1. isolated neutral Sc–Re atom pair, most stable electronic state found, E = 0 for the dissociated atoms: scalar-relativistic LDA (remark: not checked against measurements; lacks spin-orbit coupling, which matters here) energy relative to the separated atoms at R = 1.6 Å 0.479 eV, energy relative to the separated atoms at R = 1.8 Å -3.217 eV, energy relative to the separated atoms at R = 2 Å -4.506 eV
2. isolated neutral Ne–Kr atom pair, most stable electronic state found, E = 0 for the dissociated atoms: scalar-relativistic CCSD(T) (remark: the same calculation in r2SCAN missed its lab check on noble gases' repulsion below 80 eV) energy relative to the separated atoms at R = 2.8 Å 0.095 eV, energy relative to the separated atoms at R = 3 Å 0.041 eV
3. isolated neutral Cl–Re atom pair, most stable electronic state found, E = 0 for the dissociated atoms: scalar-relativistic CCSD(T) (remark: not checked against measurements) energy relative to the separated atoms at R = 0.9 Å 211.7 eV
4. isolated neutral Cu–Sb atom pair, most stable electronic state found, E = 0 for the dissociated atoms: scalar-relativistic r2SCAN (remark: not checked against measurements) energy relative to the separated atoms at R = 1.3 Å 38.81 eV, energy relative to the separated atoms at R = 1.4 Å 23.95 eV, energy relative to the separated atoms at R = 1.5 Å 14.43 eV, energy relative to the separated atoms at R = 1.6 Å 8.267 eV, energy relative to the separated atoms at R = 1.8 Å 1.641 eV, energy relative to the separated atoms at R = 2 Å -1.078 eV
5. isolated neutral F–Au atom pair, most stable electronic state found, E = 0 for the dissociated atoms: scalar-relativistic MP2 (remark: not checked against measurements) energy relative to the separated atoms at R = 0.6 Å 586.4 eV, energy relative to the separated atoms at R = 0.7 Å 334.7 eV, energy relative to the separated atoms at R = 0.8 Å 198.4 eV, energy relative to the separated atoms at R = 0.9 Å 119.8 eV, energy relative to the separated atoms at R = 1 Å 72.07 eV, energy relative to the separated atoms at R = 1.1 Å 42.23 eV
6. an isolated pair of neutral V and Sr atoms, lowest electronic state found, relative to the separate atoms: scalar-relativistic Hartree-Fock (remark: not checked against measurements) energy relative to the separated atoms at R = 2 Å 4.840 eV, energy relative to the separated atoms at R = 2.2 Å 3.214 eV, energy relative to the separated atoms at R = 2.4 Å 2.120 eV, energy relative to the separated atoms at R = 2.6 Å 1.416 eV
7. isolated neutral Mn–In atom pair, most stable electronic state found, E = 0 for the dissociated atoms: scalar-relativistic MP2 (remark: not checked against measurements) energy relative to the separated atoms at R = 0.3 Å 7878.6 eV, energy relative to the separated atoms at R = 0.35 Å 5303.9 eV, energy relative to the separated atoms at R = 0.4 Å 3703.8 eV, energy relative to the separated atoms at R = 0.45 Å 2676.0 eV, energy relative to the separated atoms at R = 0.5 Å 1973.0 eV, energy relative to the separated atoms at R = 0.6 Å 1058.3 eV
8. isolated neutral Fe–Sb atom pair, most stable electronic state found, E = 0 for the dissociated atoms: scalar-relativistic Hartree-Fock (remark: not checked against measurements) energy relative to the separated atoms at R = 1.3 Å 49.07 eV, energy relative to the separated atoms at R = 1.4 Å 33.22 eV, energy relative to the separated atoms at R = 1.5 Å 22.81 eV, energy relative to the separated atoms at R = 1.6 Å 15.80 eV, energy relative to the separated atoms at R = 1.8 Å 7.316 eV, energy relative to the separated atoms at R = 2 Å 3.356 eV
9. isolated neutral Cu–Lu atom pair, most stable electronic state found, E = 0 for the dissociated atoms: scalar-relativistic r2SCAN (remark: not checked against measurements) energy relative to the separated atoms at R = 1.4 Å 19.12 eV, energy relative to the separated atoms at R = 1.5 Å 11.57 eV, energy relative to the separated atoms at R = 1.6 Å 6.788 eV, energy relative to the separated atoms at R = 1.8 Å 1.715 eV, energy relative to the separated atoms at R = 2 Å -0.713 eV, energy relative to the separated atoms at R = 2.2 Å -1.858 eV
10. isolated neutral Al–Cs atom pair, most stable electronic state found, E = 0 for the dissociated atoms: scalar-relativistic PBE0 (remark: not checked against measurements) energy relative to the separated atoms at R = 0.25 Å 7564.4 eV, energy relative to the separated atoms at R = 0.3 Å 5043.5 eV, energy relative to the separated atoms at R = 0.35 Å 3476.7 eV, energy relative to the separated atoms at R = 0.4 Å 2448.1 eV, energy relative to the separated atoms at R = 0.45 Å 1775.8 eV, energy relative to the separated atoms at R = 0.5 Å 1325.4 eV
11. isolated neutral Cr–As atom pair, most stable electronic state found, E = 0 for the dissociated atoms: scalar-relativistic LDA (remark: not checked against measurements) energy relative to the separated atoms at R = 0.6 Å 706.4 eV, energy relative to the separated atoms at R = 0.7 Å 423.9 eV, energy relative to the separated atoms at R = 0.8 Å 263.1 eV, energy relative to the separated atoms at R = 0.9 Å 163.4 eV, energy relative to the separated atoms at R = 1 Å 101.5 eV, energy relative to the separated atoms at R = 1.1 Å 63.46 eV
12. isolated neutral Ti–V atom pair, most stable electronic state found, E = 0 for the dissociated atoms: scalar-relativistic Hartree-Fock (remark: not checked against measurements) energy relative to the separated atoms at R = 1.1 Å 43.37 eV, energy relative to the separated atoms at R = 1.2 Å 28.15 eV, energy relative to the separated atoms at R = 1.3 Å 18.77 eV, energy relative to the separated atoms at R = 1.4 Å 13.17 eV, energy relative to the separated atoms at R = 1.5 Å 9.692 eV, energy relative to the separated atoms at R = 1.6 Å 7.308 eV
13. isolated neutral Ga–In atom pair, most stable electronic state found, E = 0 for the dissociated atoms: scalar-relativistic r2SCAN (remark: not checked against measurements) energy relative to the separated atoms at R = 1.3 Å 42.76 eV, energy relative to the separated atoms at R = 1.4 Å 27.38 eV, energy relative to the separated atoms at R = 1.5 Å 17.52 eV, energy relative to the separated atoms at R = 1.6 Å 11.06 eV, energy relative to the separated atoms at R = 1.8 Å 3.900 eV, energy relative to the separated atoms at R = 2 Å 0.666 eV
14. isolated neutral Cl–As atom pair, most stable electronic state found, E = 0 for the dissociated atoms: scalar-relativistic LDA (remark: not checked against measurements) energy relative to the separated atoms at R = 0.5 Å 1097.8 eV, energy relative to the separated atoms at R = 0.6 Å 599.1 eV, energy relative to the separated atoms at R = 0.7 Å 349.8 eV, energy relative to the separated atoms at R = 0.8 Å 218.7 eV, energy relative to the separated atoms at R = 0.9 Å 142.4 eV, energy relative to the separated atoms at R = 1 Å 93.63 eV
15. isolated neutral N–P atom pair, most stable electronic state found, E = 0 for the dissociated atoms: scalar-relativistic MP2 (remark: not checked against measurements) energy relative to the separated atoms at R = 0.1 Å 7977.6 eV, energy relative to the separated atoms at R = 0.125 Å 5607.5 eV, energy relative to the separated atoms at R = 0.15 Å 4151.7 eV, energy relative to the separated atoms at R = 0.2 Å 2516.5 eV, energy relative to the separated atoms at R = 0.25 Å 1632.4 eV, energy relative to the separated atoms at R = 0.3 Å 1093.6 eV
16. isolated neutral Ge–Nb atom pair, most stable electronic state found, E = 0 for the dissociated atoms: scalar-relativistic Hartree-Fock (remark: not checked against measurements) energy relative to the separated atoms at R = 1.3 Å 44.71 eV, energy relative to the separated atoms at R = 1.4 Å 29.72 eV, energy relative to the separated atoms at R = 1.5 Å 19.68 eV, energy relative to the separated atoms at R = 1.6 Å 12.78 eV, energy relative to the separated atoms at R = 1.8 Å 5.109 eV, energy relative to the separated atoms at R = 2 Å 1.673 eV
17. isolated neutral Ag–Os atom pair, most stable electronic state found, E = 0 for the dissociated atoms: scalar-relativistic r2SCAN (remark: not checked against measurements; lacks spin-orbit coupling, which matters here) energy relative to the separated atoms at R = 1.1 Å 161.6 eV, energy relative to the separated atoms at R = 1.2 Å 102.6 eV, energy relative to the separated atoms at R = 1.3 Å 65.67 eV, energy relative to the separated atoms at R = 1.4 Å 42.02 eV, energy relative to the separated atoms at R = 1.5 Å 26.89 eV, energy relative to the separated atoms at R = 1.6 Å 17.23 eV
18. an isolated pair of neutral Se and Br atoms, lowest electronic state found, relative to the separate atoms: scalar-relativistic r2SCAN (remark: not checked against measurements) energy relative to the separated atoms at R = 0.7 Å 597.3 eV, energy relative to the separated atoms at R = 0.8 Å 353.0 eV, energy relative to the separated atoms at R = 0.9 Å 221.1 eV, energy relative to the separated atoms at R = 1 Å 143.7 eV, energy relative to the separated atoms at R = 1.1 Å 94.69 eV, energy relative to the separated atoms at R = 1.2 Å 62.10 eV
19. an isolated pair of neutral Co and La atoms, lowest electronic state found, relative to the separate atoms: scalar-relativistic r2SCAN (remark: not checked against measurements) energy relative to the separated atoms at R = 0.7 Å 676.8 eV, energy relative to the separated atoms at R = 0.8 Å 395.5 eV, energy relative to the separated atoms at R = 0.9 Å 228.9 eV
20. isolated neutral C–Xe atom pair, most stable electronic state found, E = 0 for the dissociated atoms: scalar-relativistic ωB97M-V (remark: not checked against measurements) energy relative to the separated atoms at R = 0.15 Å 10570.6 eV, energy relative to the separated atoms at R = 0.2 Å 6126.4 eV, energy relative to the separated atoms at R = 0.25 Å 3800.2 eV, energy relative to the separated atoms at R = 0.3 Å 2506.3 eV, energy relative to the separated atoms at R = 0.35 Å 1749.6 eV, energy relative to the separated atoms at R = 0.4 Å 1272.1 eV
21. isolated neutral Br–Te atom pair, most stable electronic state found, E = 0 for the dissociated atoms: scalar-relativistic CCSD(T) (remark: not checked against measurements) energy relative to the separated atoms at R = 0.35 Å 7319.5 eV, energy relative to the separated atoms at R = 0.4 Å 5123.8 eV, energy relative to the separated atoms at R = 0.8 Å 556.1 eV, energy relative to the separated atoms at R = 0.9 Å 343.7 eV, energy relative to the separated atoms at R = 1 Å 220.1 eV, energy relative to the separated atoms at R = 1.1 Å 145.5 eV
22. isolated neutral Be–Bi atom pair, most stable electronic state found, E = 0 for the dissociated atoms: scalar-relativistic CCSD(T) (remark: not checked against measurements; lacks spin-orbit coupling, which matters here) energy relative to the separated atoms at R = 1.4 Å 11.99 eV, energy relative to the separated atoms at R = 1.5 Å 7.907 eV, energy relative to the separated atoms at R = 1.6 Å 4.984 eV, energy relative to the separated atoms at R = 1.8 Å 1.670 eV, energy relative to the separated atoms at R = 2 Å 0.225 eV, energy relative to the separated atoms at R = 2.2 Å -0.257 eV
23. isolated neutral Ga–Ba atom pair, most stable electronic state found, E = 0 for the dissociated atoms: scalar-relativistic PBE0 (remark: not checked against measurements) energy relative to the separated atoms at R = 1.3 Å 58.55 eV, energy relative to the separated atoms at R = 1.4 Å 40.44 eV, energy relative to the separated atoms at R = 1.5 Å 27.99 eV, energy relative to the separated atoms at R = 1.6 Å 19.39 eV, energy relative to the separated atoms at R = 1.8 Å 9.253 eV, energy relative to the separated atoms at R = 2 Å 4.253 eV
24. isolated neutral Rb–Pd atom pair, most stable electronic state found, E = 0 for the dissociated atoms: scalar-relativistic PBE0 (remark: not checked against measurements) energy relative to the separated atoms at R = 0.7 Å 839.6 eV, energy relative to the separated atoms at R = 0.8 Å 514.6 eV, energy relative to the separated atoms at R = 0.9 Å 312.7 eV, energy relative to the separated atoms at R = 1 Å 191.1 eV, energy relative to the separated atoms at R = 1.1 Å 118.7 eV, energy relative to the separated atoms at R = 1.2 Å 74.78 eV
25. isolated neutral Na–Zn atom pair, most stable electronic state found, E = 0 for the dissociated atoms: scalar-relativistic PBE0 (remark: not checked against measurements) energy relative to the separated atoms at R = 0.15 Å 11037.2 eV, energy relative to the separated atoms at R = 0.2 Å 6321.5 eV, energy relative to the separated atoms at R = 0.25 Å 4039.2 eV, energy relative to the separated atoms at R = 0.3 Å 2653.9 eV, energy relative to the separated atoms at R = 0.35 Å 1788.1 eV, energy relative to the separated atoms at R = 0.4 Å 1245.0 eV
26. isolated neutral He–Ga atom pair, most stable electronic state found, E = 0 for the dissociated atoms: scalar-relativistic LDA (remark: not checked against measurements) energy relative to the separated atoms at R = 0.3 Å 523.4 eV, energy relative to the separated atoms at R = 0.35 Å 356.7 eV, energy relative to the separated atoms at R = 0.4 Å 253.8 eV, energy relative to the separated atoms at R = 0.45 Å 187.2 eV, energy relative to the separated atoms at R = 0.5 Å 141.6 eV, energy relative to the separated atoms at R = 0.6 Å 84.32 eV
27. isolated neutral Ga–Pb atom pair, most stable electronic state found, E = 0 for the dissociated atoms: scalar-relativistic CCSD(T) (remark: not checked against measurements; lacks spin-orbit coupling, which matters here) energy relative to the separated atoms at R = 1.8 Å 5.166 eV, energy relative to the separated atoms at R = 2 Å 1.289 eV, energy relative to the separated atoms at R = 2.2 Å -0.669 eV, energy relative to the separated atoms at R = 2.4 Å -1.586 eV
28. isolated neutral Pd–Bi atom pair, most stable electronic state found, E = 0 for the dissociated atoms: scalar-relativistic PBE0 (remark: not checked against measurements; lacks spin-orbit coupling, which matters here) energy relative to the separated atoms at R = 2 Å 1.717 eV, energy relative to the separated atoms at R = 2.2 Å -0.594 eV, energy relative to the separated atoms at R = 2.4 Å -1.401 eV
29. isolated neutral Li–Ga atom pair, most stable electronic state found, E = 0 for the dissociated atoms: scalar-relativistic PBE0 (remark: not checked against measurements) energy relative to the separated atoms at R = 0.3 Å 770.7 eV, energy relative to the separated atoms at R = 0.35 Å 531.1 eV, energy relative to the separated atoms at R = 0.4 Å 382.8 eV, energy relative to the separated atoms at R = 0.45 Å 285.1 eV, energy relative to the separated atoms at R = 0.5 Å 216.3 eV, energy relative to the separated atoms at R = 0.6 Å 127.0 eV
30. isolated neutral P–Ca atom pair, most stable electronic state found, E = 0 for the dissociated atoms: scalar-relativistic ωB97M-V (remark: not checked against measurements) energy relative to the separated atoms at R = 1.6 Å 6.774 eV, energy relative to the separated atoms at R = 1.8 Å 2.516 eV, energy relative to the separated atoms at R = 2 Å 0.357 eV, energy relative to the separated atoms at R = 2.2 Å -0.563 eV
31. isolated neutral Kr–Tc atom pair, most stable electronic state found, E = 0 for the dissociated atoms: scalar-relativistic r2SCAN (remark: not checked against measurements; r2SCAN's free Tc atom has a configuration that isn't the lowest in CCSD(T)) energy relative to the separated atoms at R = 2.8 Å 0.184 eV, energy relative to the separated atoms at R = 3 Å 0.079 eV
32. isolated neutral Kr–Mo atom pair, most stable electronic state found, E = 0 for the dissociated atoms: scalar-relativistic CCSD(T) (remark: not checked against measurements) energy relative to the separated atoms at R = 0.45 Å 3217.8 eV, energy relative to the separated atoms at R = 0.5 Å 2299.5 eV, energy relative to the separated atoms at R = 0.6 Å 1244.1 eV, energy relative to the separated atoms at R = 0.7 Å 738.3 eV, energy relative to the separated atoms at R = 0.8 Å 465.6 eV, energy relative to the separated atoms at R = 0.9 Å 301.2 eV